First-principles data

| Crystal | Space group | System | Theory | Result |
|---|---|---|---|---|
| Ca2Pt2In3Sn | Cm | Zn substituting for In (next to 5 Ca, 3 In, 3 Pt and 1 Sn), 8.33% Zn | r2SCAN+SOC | density of states within about 0.4 eV of the Fermi energy 0.357 states/eV per atom |
| Nb6WPt | I4/mmm | - | r2SCAN | lattice constant a 4.609 Å; lattice constant c 13.06 Å |
| Ba2SeTe | Pmmn, no. 59 | - | PBEsol | calculated band-gap energy 1.52 eV |
| Mo3Nb2Ti | Amm2, no. 38 | - | PBEsol | compression modulus 212 GPa |